Simulation summary

At the r²SCAN level, tin-119 Mössbauer spectra of SrAl2SnSi [P3m1, no. 156] shows a chemical isomer shift of tin relative to SnO2 or CaSnO3 of 1.86 mm/s, a Sn quadrupole splitting of -0.14 mm/s, a Sn-site V_zz of 1.71 ×10²¹ V/m² and a η_Q(Sn) of 0.00.
At the r²SCAN shifted to the HSE06 gap level, KNaNbF6 [C2/c, no. 15] shows a principal index of refraction at λ = 589 nm with vibration direction 5° from c of 1.42, a refractive index at 589 nm for light polarized along b of 1.44 and a n (λ = 589 nm, E nearly ⊥ bc) of 1.44.